DFT results

formula & case & theory & remark & length of the new Al-S bond in the product [Å] \\
\hline
hydroxylated α-Al2O3(0001), with 15.3 bridging OH per nm² & reaction OH* + EtSH → SEt* + H2O (surface group's replacement), 1.37 nm² cell & r²SCAN+rVV10 & the product isn't quite the equation's & 2.20 \\
AlN(10-10), with one NH2 on each top Al and one H on each top N & reaction NH2* + H2S → SH* + NH3 (surface group's replacement), 0.93 nm² cell & r²SCAN+rVV10 & - & 2.27 \\